Computed values

rVV10 predicts that ordered AuBr0.5I0.5 (No. 113) (at a pressure of 1 GPa) has a calculated band gap Eg of 1.22 eV.
HSE gives Cd2Be2S3Se (R3m) (-1.5% uniaxial strain along [1-100]) a calculated band gap Eg of 2.57 eV.